Q: What does DFT-r2SCAN give for Hf5ZrC2 in C2?
A: The mean bond length between the C site and its 6 nearest neighbours is 2.275 Å.